First-principles data

Formula & Case & Method & Remark & net Ru loading per cycle at T = 300 °C [atoms/nm²] & net Si loading per cycle at T = 300 °C [atoms/nm²] & net Ru loading per cycle at T = 400 °C [atoms/nm²] & net Si loading per cycle at T = 400 °C [atoms/nm²] \\
\hline
thermal ALD of RuSi on Ru/Si-terminated CsCl-type RuSi(110) from Ru(acac)3, then SiH3CH3 & doses: 10 Pa for 2 s then 100 Pa for 10 s, with 5 s purges, acac: acetylacetonate & a mean-field microkinetic model on RPBE//rev-vdW-DF2 (worse than guessing on published processes) & this model missed its lab check; the model has no sink for the precursor's carbon, so any that stays limits growth; saturation is unsure, as dense layers rebuild the surface; no growth of RuSi; that may be false, as this functional puts deposition too far uphill & 0.00 & 0.00 & 0.00 & 0.00 \\